Simulation summary

Compound	Symmetry	Case	Functional	Remark	Ideal work of separation W_sep to create two unrelaxed surfaces [J/m2]	Ideal work of separation per severed bond (no relaxation) [eV]
LiNbO3	R3c	brittle cleavage parallel to the (10-11) crystallographic plane, LiNbO3-type structure, a corrugated cut whose sides interlock by 0.60 Å, with O outermost on both sides	DFT (r2SCAN)	not checked against measurements; may depend on the slab's thickness; this cut was chosen for its relaxed work, and a flat one may break fewer bonds	4.66	0.91
ZnTe	F-43m	cleavage on the (100) plane, cut between atomic planes 1.53 Å apart, with Zn outermost on one side and Te on the other	DFT (r2SCAN)	not checked against measurements; may depend on the slab's thickness	2.75	1.60